In5Ga3P4As4 (space group Cm, #8)
functional: GW (G0W0@r2SCAN)
calculated band-gap energy: 1.01 eV

Sn2TeSe6, neutral Sn antisite on the Se site (next to 1 Sn and 2 Te) in a sheet, 27-atom cell
functional: HSE
calculated max. energy gap near E_F: 1.274 eV
calculated energy gap between occupied and unoccupied states: 1.274 eV

LiH3N3C3O3Cl (space group R3m), Se substituting for Cl, 1 in 4
functional: r2SCAN+D3(BJ)
remark: doubtful: it relaxed to a cell whose proportions differ from the given one's by over 8%
total spin magnetic moment of the cell: 1 Bohr magnetons
largest atomic spin magnetic moment: 0.429 Bohr magnetons

Sr3LaPt8 (space group Cm, #8), neutral vacant Sr site (next to 3 La, 12 Pt and 1 Sr), 36-atom cell, from the pure elements
functional: r2SCAN+D3(BJ)-ATM+SOC
remark: doubtful: it includes the strain energy of another functional's geometry
formation energy E_f: 1.82 eV

Pd3Ni7 (space group C2/m, #12), neutral vacant Ni site (site 1 of 4), 30-atom cell
functional: GGA-PBEsol
remark: doubtful: the k-mesh, or the interpolation on it, may be too coarse
total spin magnetic moment of the cell: 16.9 Bohr magnetons

BaPdTe (space group P63/mmc), Sr substituting for Ba, 1 in 8
functional: PET-OMat-S (machine-learned potential)
energy of substitution: 0.18 eV

Pt5Ag3 (space group Cmmm, #65), neutral Pt antisite on the Ag site (next to 4 Ag and 8 Pt), 32-atom cell
functional: r²SCAN
density of states within about 0.4 eV of the Fermi energy: 0.786 states/eV per atom

RhTeBr (space group C2/m, #12), 2D form, 3 layers
functional: r2SCAN+D3(BJ)-ATM
calculated band-gap energy: 0.93 eV

Ba2AuN(11-20) surface (space group R-3m, #166), 14.0 Å film
functional: HSE
electron affinity χ: 1.90 eV

Co3Cu4Al (space group P3m1), Pt substituting for Co (site 2 of 3), 16.7% Pt
functional: GGA-PBEsol
unit-cell parameter a: 2.577 angstrom
c-axis lattice parameter: 16.44 angstrom
average distance from the dopant site to its 12 nearest neighbors: 2.615 angstrom
change in cell volume per atom: 3.613 %

MoW3S6 (space group Pm, #6)
functional: r²SCAN
density of states within about 0.4 eV of the Fermi energy: 0.327 states/eV per atom
formation energy referenced to the P21/m phases of Mo2S3 and W2S3: -11.17 meV/atom

HfV2O6(110) surface (space group C2/m, #12), 9.7 Å film
functional: HISS
calculated band-gap energy: 4.10 eV

Be4Si3CN8 (space group C2, #5)
functional: HSE
hole effective mass (harmonic mean over directions): 0.680 m0
formation energy referenced to the I-42d phases of BeCN2 and BeSiN2: 68.83 meV/atom

Ba3Au3Ag2(010) surface (space group Cmcm, #63), 11.6 Å film
functional: DFT-LDA
calculated band-gap energy: 0.00 eV

IrSn2(311) surface (space group Fm-3m, #225), 9.6 Å film
functional: r2SCAN+SOC
workfunction: 4.68 eV

CrFe2Rh(100) surface (space group I4/mmm, #139), 3.6 Å film
functional: HSE
magnetic moment: 2.74 μB/atom

Pd3AuSn2Sb6 (space group R-3, #148), neutral Pd antisite on the Sn site, 24-atom cell, from the pure elements
functional: r²SCAN
formation energy E_f: 0.41 eV

MoCu3Se4 (space group P-43m), neutral Se vacancy, 32-atom cell, from the pure elements
functional: GGA-PBEsol
formation energy E_f: 2.76 eV

lithium aluminum selenide (space group Pna21, #33), neutral vacant Al site, 32-atom cell
functional: r²SCAN
total spin magnetic moment of the cell: 1 Bohr magnetons
largest atomic spin magnetic moment: 0.264 Bohr magnetons

AuSnBi (space group R3, #146)
functional: GGA-PBEsol
formation energy per atom: -0.04 eV atom⁻¹

zinc-blende InAs (space group F-43m), Mn substituting for In, 6.25% Mn
functional: HSE
remark: doubtful: the k-mesh, or the interpolation on it, may be too coarse
total spin magnetic moment of the cell: 2 Bohr magnetons
largest atomic spin magnetic moment: 4.191 Bohr magnetons

Pt2NiGa (space group P4/mmm), neutral Pt-on-Ga antisite, 32-atom cell
functional: GGA-PBEsol
density of states within about 0.4 eV of the Fermi energy: 0.911 states/eV per atom
spin polarization near E_F: -19.03 %
total spin magnetic moment of the cell: 5.912 Bohr magnetons
largest atomic spin magnetic moment: 0.510 Bohr magnetons

SrSnS3(11-20) surface (space group R-3, #148), 13.6 Å film
functional: HSE
calculated band-gap energy: 2.28 eV

diyttrium carbide electride(11-20) surface, 10.7 Å film
functional: r2SCAN+SOC
remark: doubtful: it includes the strain energy of another functional's geometry
surface energy σ: 1.38 J/m^2